First-principles data

Q: What does r2SCAN+rVV10 give for Ca2Pd3O8 (C2/m)?
A: The bulk elastic modulus is 133 GPa.

Task: estimate the r2SCAN+rVV10 result for CaV2O6 (C2/m).
Answer: modulus of rigidity 28 GPa and E-modulus 67 GPa

Task: estimate the r2SCAN+rVV10 result for orthorhombic ZnInAsTe (Pmn21, No. 31) (temperature: 300).
Answer: largest principal value of the r2SCAN BTE lattice thermal conductivity tensor at 300 K 13.01 W/(m K), r2SCAN-BTE orientationally averaged lattice thermal conductivity at 300 K in the isotopically pure limit 11.72 W/(m K), four-phonon (4ph) share of scattering among the phonons responsible for heat transport at 300 K from the Peierls–Boltzmann equation in r2SCAN 14.8 %, phonon mean-free-path at a normalised accumulated thermal conductivity of 0.5 at 300 K (Peierls–Boltzmann equation, r²SCAN) 201.0 nm, lattice contribution to the thermal conductivity along a at 300 K (Boltzmann transport, r2SCAN functional) 13.01 W/(m K) and κph(300 K) parallel to b from the Peierls–Boltzmann equation at the r²SCAN level 10.67 W/(m K)

Task: estimate the r2SCAN+rVV10 result for the tetragonal thallium monoselenide (100) surface.
Answer: surface energy σ 0.34 J m⁻²

Q: What does r2SCAN0 give for dysprosium aluminate perovskite?
A: The mass density is 7.92 g cm⁻³ and the E_compound − E_competing phases is -16 meV atom⁻¹.
In experiments on it, the density is 7.702 g/cm³ (perovskite, from unit-cell volume).

Task: estimate the DFT (r2SCAN) result for monoclinic Bi2MgSnO6 (P21/c, No. 14).
Answer: computed electronic band gap 3.38 eV

Task: estimate the r2SCANh, of the electrons alone, at long wavelengths result for monoclinic Ba7Mo4O19 (C2/m, No. 12).
Answer: double refraction 0.109 and refractive index (RI) 2.095

Task: estimate the r2SCAN+rVV10 result for tetragonal BaGe2P2 (P42mc, No. 105).
Answer: bulk elastic modulus 57 GPa

Q: What does r2SCAN with the gap of HSE06, with independent particles give for LiCa3Zr3TaO12 (P21)?
A: The 365 nm k value of the film is 0.00 and the film refractive index at 365 nm is 2.10.

Q: What does DFT (r2SCAN) give for tetragonal ordered CuGa0.5Al0.5Se2 (I-4, No. 82)?
A: The lattice contribution to the thermal conductivity along a at 300 K (Boltzmann transport, r2SCAN functional) is 6.78 W/(m K), the κph(300 K) parallel to b from the Peierls–Boltzmann equation at the r²SCAN level is 6.78 W/(m K), the c-axis phonon thermal conductivity κph at T = 300 K (Boltzmann transport equation, r²SCAN meta-GGA) is 6.80 W/(m K), the phonon mean-free-path at a normalised accumulated thermal conductivity of 0.5 at 300 K (Peierls–Boltzmann equation, r²SCAN) is 244.4 nm, the r2SCAN-BTE orientationally averaged lattice thermal conductivity at 300 K in the isotopically pure limit is 6.84 W/(m K) and the four-phonon (4ph) share of scattering among the phonons responsible for heat transport at 300 K from the Peierls–Boltzmann equation in r2SCAN is 14.5 %.

Task: estimate the Meep, on r2SCAN result for GaAlO2 (R-3m).
Answer: WGP extinction ratio at 193 nm 10.0 dB and wire-grid polarizer transmittance at 193 nm 38 %

Task: estimate the r2SCAN, for the best-conducting or the mean polarisation result for rhombohedral HoRh3Ge7 (R-3c, No. 167) (remark: above a zero of ε1 at 0.33 eV that is too damped to count).
Answer: lowest plasmon energy (best-conducting or mean polarization) 18.15 eV

Task: estimate the r2SCAN+rVV10 result for orthorhombic ScSbTe3 (Pnma, No. 62).
Answer: lowest optical phonon frequency 22 cm-1 and maximum zone-center phonon frequency with LO-TO splitting 258 cm-1

Q: What does r2SCAN+rVV10 give for rhombohedral ScInS3 (R3m, No. 160) (temperature: 300)?
A: The c-axis phonon thermal conductivity κph at T = 300 K (Boltzmann transport equation, r²SCAN meta-GGA) is 2.15 W/(m K).

Task: estimate the hybrid DFT (HSE06) result for orthorhombic PbAl4O7 (Pmn21, No. 31).
Answer: phonon mean-free-path at a normalised accumulated thermal conductivity of 0.5 at 300 K (Peierls–Boltzmann equation, HSE06) 26.9 nm, Tr(κL)/3 of the isotope-pure crystal at 300 K from the phonon Boltzmann equation with HSE06 4.36 W/(m K) and relative contribution of four-phonon processes to the scattering of heat-carrying modes at 300 K, from the Boltzmann transport equation with HSE06 12.9 %

Task: estimate the r2SCAN+rVV10 result for tetragonal NaZn2AlS4 (I-42m, No. 121).
Answer: modulus of rigidity 21 GPa and E-modulus 58 GPa

Q: What does HSE06, with r2SCAN's spin-orbit correction give for orthorhombic Y3GaO6 (Cmc21, No. 36)?
A: The computed photodiode Eg is 5.48 eV.

Task: estimate the strained cells' levels (r2SCAN, without spin-orbit coupling) result for stannite CuZn2InS4 (I-42m, No. 121).
Answer: DP constant for holes 1.2 eV

Task: estimate the DFT (r2SCAN) result for the V-phase Ti4Ni4Si7 (501) surface (no spin).
Answer: surface energy σ 2.02 J m⁻²

Task: estimate the DFT (r2SCAN) result for the monoclinic KCuMnSe3 (001) surface (P21/m, No. 11).
Answer: workfunction 5.49 eV

Task: estimate the r2SCAN+rVV10 result for rhombohedral Sm3Hg8 (R-3m, No. 166).
Answer: width of the photon-energy interval showing hyperbolic behaviour 0.00 eV, chroma 2, CIE L* 82, redness (a*) 0.00, CIE 1976 colour parameter b* 2 and minimum plasma energy over polarizations 2.78 eV

Q: What does r2SCAN+U give for monoclinic LuWO4 (P2/c, No. 13)?
A: The mean free path at which the normalized cumulative κph reaches 0.5 at 300 K in r²SCAN+U BTE calculations is 34.6 nm, the four-phonon contribution to the total scattering rate of heat-carrying phonons at 300 K (BTE, r2SCAN+U) is 4.3 % and the ratio of polycrystalline (50 nm grains) to single-crystal lattice thermal conductivity at 300 K in r2SCAN+U is 57.1 %.

Task: estimate the r2SCANh result for monoclinic Ga2Al4O9 (C2/m, No. 12).
Answer: formation energy per atom -2.92 eV/atom

Task: estimate the DFT (r2SCAN) result for rhombohedral AlGeSe (R-3m, No. 166).
Answer: bulk elastic modulus 27 GPa